According to DFT-LDA, orthorhombic SnSi$_3$O$_8$ [Immm, No. 71] has a conduction-band effective mass of 0.38 m_e.
At the GGA-PBE level, trigonal HfSiC$_2$ [P3m1, No. 156] shows a conduction-band effective mass of 0.37 m_e.